Computed values

r2SCAN+rVV10 with HSE06 band edges predicts that Te-site I (I_Te) in BiSbTe₃ in P2/m (ordered alloy, site 2n, 1 × Sb + 2 × Bi at ⟨d⟩ = 3.04 Å, defect-favouring growth conditions, Δμ(I) = -1.06 eV and Δμ(Te) = -0.22 eV vs. the elements) (remark: an unsure finite-size correction; not checked against measurements) has a formation energy with Fermi level at valence band top (charge +1) of 0.49 eV and a formation energy with Fermi level in mid gap of 0.79 eV.